{"formula": "Ag2AlBSe4", "sg": "I-4", "case": "(100) surface, 11.5 Å film", "xc": "DFT-PBEsol", "electron affinity [eV]": 4.80}